Mn diffusion along the Σ7 (111) twist grain boundary in fcc Cu
functional: RPBE
remark: the same calculation in r2SCAN missed its lab check
energy penalty for substitutional occupancy by Mn relative to its most stable state there: 0.00 eV
E(Mn_Cu + V_Cu pair) − E(most stable Mn state there): 0.21 eV